First-principles data

With DFT-r2SCAN, we obtain for ErCuSi in P63/mmc (remark: 4f moments left out) a net magnetic moment of 0.00 μB per atom.
Calculations on Na2Cd11 in Pm-3 with DFT-r2SCAN yield a net magnetic moment of 0.00 μB per atom.